DFT results

Calculations on BaSb3 (space group P21/c) with r2SCAN yield a hole effective mass (harmonic mean over directions) of 0.434 m_e and a median optical transition energy E_med of 2.412 eV.
With PBEsol, we obtain for MgAl2SiO6 (space group R3) an effective mass of electrons of 0.38 m_e.
With PBE0, we obtain for stannite-type Cu2HgSnTe4 (-1.5% (100) biaxial strain) a theoretical minimum direct band gap of 0.893 eV.
With MACE-MPA-0 (machine-learned potential), we obtain for SrZnGa2 (space group Cmcm) a Voigt–Reuss–Hill shear modulus of 16.33 GPa, a VRH Young's modulus of 42.95 GPa, an isotropic Poisson ratio (VRH) of 0.315, a longitudinal sound velocity v_l (polycrystalline) of 3.285 km/s, a polycrystalline transverse sound velocity of 1.708 km/s and a Debye temperature from elastic constants of 204.1 K.